| compound | case | theory | remark | result |
|---|---|---|---|---|
| otherwise hydrogen-covered silicon (111) face | band of the wag of PH2 bonded to Si (one mode per cell) at the reacting site after the step PH3(g) → PH2* + H* (at two neighbouring top atoms (bare Si and bare Si)), lateral cell size 1.2 nm² | r²SCAN+rVV10 | not checked against measurements; this method's intensities are noisy on Si and Ge, and weak ones by twofold or more; the product may have lower forms | integrated IR absorption intensity per cell, polarised along the surface normal 0.1 km/mol |
| α-cristobalite SiO2(101) with 4.9 single silanols per nm² | band of the Si-O stretch of O bonded to Hf and Si (one mode per cell) at the reacting site after the step O-H* + Hf(OMe)4 → O-Hf(OMe)3* + MeOH, 1.6 nm² cell | PBEsol | not checked against measurements; the product may have lower forms; rough, from few k-points | IR intensity per cell summed over both in-plane directions 150 km/mol |